DFT results

Pb2SnSe3 (space group P-3m1), neutral Sn vacancy, 24-atom cell
functional: DFT-LDA
computed E_gap (HOMO-LUMO): 0.000 eV

GeSb2Te4 (space group R3m), In substituting for Ge, 1 in 4
functional: DFT (PBE)
computed E_gap (HOMO-LUMO): 0.000 eV

Cd4Hg2SSe5 (space group P3m1)
functional: SCAN
computed E_gap (HOMO-LUMO): 0.097 eV

In2GaAlAs2P2 (space group P1), neutral P vacancy (next to 1 Al, 2 Ga and 1 In), 32-atom cell
functional: PBE+D3(BJ)
computed E_gap (HOMO-LUMO): 0.000 eV